Task: estimate the r2SCAN+rVV10 result for YScTaNbO8 (space group P2) (remark: doubtful: it includes the strain energy of another functional's geometry).
Answer: mixing enthalpy with respect to P2 YScNb2O8 and P2 YScTa2O8 0.686 meV per atom